According to DFT (r2SCAN), AgPb2 [I4/mcm] has a net magnetization of 0.0 μ_B/atom. According to DFT (r2SCAN), LaLuPbS4 [Pnma] has a net magnetization of 0.0 μ_B/atom. At the DFT (r2SCAN) level, NdO4Pa [P4/mmm] (remark: 4f moments left out) shows a net magnetization of 0.0 μ_B/atom. At the r2SCAN+rVV10 level, Cs2P2S6 [Immm] shows a net magnetization of 0.0 μ_B/atom. At the r2SCAN+U level, F6MgNi [R-3] shows a net magnetization of 0.0 μ_B/atom. According to DFT (r2SCAN), Al2Ba3F12 [Pnnm] has a net magnetization of 0.0 μ_B/atom. At the r2SCAN+rVV10 level, Cs2SrH4 [I4/mmm] shows a net magnetization of 0.0 μ_B/atom. According to r2SCAN+U, LiMoF4 [Cmmm] (remark: the magnetic order is undecided) has a net magnetization of 0.5 μ_B/atom. At the r2SCAN+rVV10 level, F6Hg2InNb [P-31m] shows a net magnetization of 0.0 μ_B/atom. According to DFT (r2SCAN), CNO3Ta [P21] has a net magnetization of 0.0 μ_B/atom. At the r2SCAN+rVV10 level, BrIn2PS [P3m1] shows a net magnetization of 0.0 μ_B/atom. According to DFT (r2SCAN), spinel Al2HgS4 has a net magnetization of 0.0 μ_B/atom. At the r2SCAN+rVV10 level, Ag2Te3 [P21212] shows a net magnetization of 0.0 μ_B/atom. According to DFT (PBE), Bi2Pd [I4/mmm] has a net magnetization of 0.0 μ_B/atom. According to DFT (r2SCAN), BaGaH5 [P63/m] has a net magnetization of 0.0 μ_B/atom. According to r2SCAN+rVV10, AgAuO8Se2 [P-1] has a net magnetization of 0.0 μ_B/atom.